Computed values

With HSE, we obtain for Mg2CdSe2Te (Cmc21) a formation energy of -1.10 eV/atom.
With PET-OMAD-S (machine-learned potential), we obtain for rhombohedral HgGaSbTe (R3m, no. 160) a formation energy of -0.13 eV/atom.
Calculations on hexagonal TiZn₃ (P6₃/mmc, no. 194) with r²SCAN yield a formation energy of -0.22 eV/atom.
Calculations on rhombohedral Ti₃V₃Pt₂ (R32, no. 155) with MACE-MPA-0 (machine-learned potential) yield a formation energy of -0.54 eV/atom.
With SevenNet-0 (machine-learned potential), we obtain for Cs2AgPbBr3Cl3 (Fmm2) a formation energy of -1.32 eV/atom.
Calculations on rhombohedral HfTi₂C₂ (R3̄m, no. 166) with GGA-PBEsol yield a formation energy of -0.79 eV/atom.
With GGA-PBEsol, we obtain for tetragonal Li₄Al₃GaSe₈ (I4̄m2, no. 119) a formation energy of -0.99 eV/atom.
With r²SCAN, we obtain for tetragonal Ba₅O₄ (I4/m, no. 87) a formation energy of -2.39 eV/atom.
Calculations on tetragonal Nb₂RuSi₂ (P4/mbm, no. 127) with r²SCAN yield a formation energy of -0.66 eV/atom.
Calculations on RbInP (C2/m) with MACE-MPA-0 (machine-learned potential) yield a formation energy of -0.36 eV/atom.
Calculations on monoclinic IrSnSe₄ (C2/m, no. 12) with DFT-LDA (remark: doubtful: it includes the strain energy of another functional's geometry) yield a formation energy of -0.29 eV/atom.
Calculations on Sc2IrNi2Pt (C2/m) with DFT-LDA yield a formation energy of -0.79 eV/atom.
With GGA-PBEsol, we obtain for SrFeRuO6 (P312) (remark: doubtful) a formation energy of -1.63 eV/atom.
Calculations on monoclinic ordered GeS₀.₂₅Se₀.₇₅ (Pm, no. 6) with r²SCAN (remark: doubtful: it includes the strain energy of another functional's geometry) yield a formation energy of -0.22 eV/atom.
Calculations on tetragonal SrNiSnPb₂ (I4mm, no. 107) with OFR2 (remark: doubtful: it includes the strain energy of another functional's geometry) yield a formation energy of -0.33 eV/atom.
Calculations on monoclinic ordered HgSe₀.₇₅S₀.₂₅ (Pm, no. 6) with rev-vdW-DF2 yield a formation energy of -0.12 eV/atom.
Calculations on rhombohedral SrCuBi (R3m, no. 160) with r²SCAN yield a formation energy of -0.57 eV/atom.
Calculations on HfPd2Cu (I4/mmm) with GGA-PBEsol yield a formation energy of -0.65 eV/atom.
With GGA-PBEsol, we obtain for tetragonal SrCrO₄ (strontium chromate) (I4₁/a, no. 88) a formation energy of -2.44 eV/atom. When SrCrO4 (monoclinic, P21/c) is measured, the formation enthalpy is -1435 kJ/mol.
With rVV10, we obtain for monoclinic Bi₃SbSe₄Cl₄ (Cm, no. 8) a formation energy of -0.71 eV/atom.
With GGA-PBEsol, we obtain for tetragonal Ba₂SrCaTi₄O₁₂ (I4mm, no. 107) a formation energy of -3.25 eV/atom.
With MACE-MPA-0 (machine-learned potential), we obtain for monoclinic Sr₂Bi₂O₄BrCl (Pm, no. 6) a formation energy of -2.14 eV/atom.
With GGA-PBEsol, we obtain for SnPtO4 (Cmmm) a formation energy of -1.12 eV/atom.
Calculations on LaZnRhGe2 (I-4m2) with GGA-PBEsol yield a formation energy of -0.71 eV/atom.